First-principles data

With r2SCAN, we obtain for a S substitutional on As in Al3As4In (P-43m) (alloy with an ordered atomic arrangement) a minimum S–Al interatomic distance in charge state -1 of 2.28 Å and a S dopant offset from the lattice site at q = -1 of 0.61 Å.